Task: estimate the r2SCAN result for Zr3W2 (space group I4/mmm).
Answer: average DOS within approximately ±0.2 eV of the Fermi level 1.379 states/eV per atom

Task: estimate the HSE06 result for Cs2GeCl2Br2 (space group I4/mmm, no. 139).
Answer: theoretical band gap Eg 2.28 eV

Q: What does r2SCAN+rVV10 give for GaSbSeTe2 (space group C2/m, no. 12)?
A: The E_form is -0.28 eV per atom.

Task: estimate the PET-OMat-S (machine-learned potential) result for MnRuAl (space group P4/nmm, no. 129) (lattice fixed to that of MnFeAl).
Answer: lowest q = 0 optical phonon frequency ν_opt (minus sign if imaginary) 162.9 cm^-1

In the lab, ZnSiN2 (Pna21) shows a refractive index of 2.205 (film, at 676.4 nm, along c, TE max guided mode, assumed to be n_z).
Task: estimate the r2SCAN result for chalcopyrite zinc silicon nitride ((110) in-plane biaxial strain of +2%).
Answer: lowest q = 0 optical phonon frequency ν_opt (minus sign if imaginary) 175.5 cm^-1, average ε∞ 4.914 and direction-averaged n(0) 2.217

Task: estimate the PET-OMat-S (machine-learned potential) result for V3Fe5 (space group R32, no. 155) (remark: without LO-TO splitting).
Answer: highest Γ-point phonon frequency 304 cm^-1

Q: What does r2SCAN+SOC give for LaGa6Pd (space group P4/mmm)?
A: The E_form is -0.58 eV per atom.

Task: estimate the r2SCAN result for Sr2Lu2Cu2SeS5 (space group Cm).
Answer: mean atomic volume 21.4 A^3/atom

Task: estimate the OFR2 result for Nb2PtAu (space group Cmmm, no. 65).
Answer: average DOS within approximately ±0.2 eV of the Fermi level 0.625 states/eV per atom and average electron speed at the Fermi level 5.125 10⁵ m/s

Task: estimate the r2SCAN+rVV10 result for Li2CdI4 (space group I-42m, no. 121).
Answer: E_form -1.30 eV per atom

Q: What does PET-OMAD-S (machine-learned potential) give for Y2InSi (space group Amm2, no. 38)?
A: The E_form is -0.68 eV per atom.

Task: estimate the PBEsol result for Y4Te3Se2S2 (space group C2, no. 5).
Answer: average ε∞ 9.157 and direction-averaged n(0) 3.026